First-principles data

| Formula | Case | Method | Remark | Result |
|---|---|---|---|---|
| thermal ALD of Ir on Ir(211) using Ir(CH2CHCH2)3 and NH3 | doses: 10 Pa for 2 s then 100 Pa for 10 s, with 5 s purges | a mean-field microkinetic model on rev-vdW-DF2 (worse than guessing on published processes) | this model missed its lab check; every site acts as a step edge in the model; the precursor already loosens a ligand as it lands; the model has no sink for the precursor's carbon, so any that stays limits growth; by-products leave only because the model's crowding weakens their binding; self-limited growth; growth that counts as self-limited may still rise with the dose | net growth per cycle (GPC) of Ir at 300 °C 13 atoms/nm² |
| CpIr(C2H4)2–purge–Si2H6–purge sequence for thermal ALD of IrSi on the Si-terminated IrSi(011) substrate (lattice constants b < a < c) | doses: 10 Pa for 2 s then 100 Pa for 10 s, with 5 s purges | a mean-field microkinetic model on rev-vdW-DF2 (worse than guessing on published processes) | this model missed its lab check; growth from the precursor alone may be false; the model has no sink for the precursor's carbon, so any that stays limits growth; no growth of IrSi, with solid C favoured; that may be false, as this functional puts deposition too far uphill | net growth per cycle (GPC) of Ir at 200 °C 0.00 atoms/nm²; net growth per cycle (GPC) of Si at 200 °C 0.00 atoms/nm² |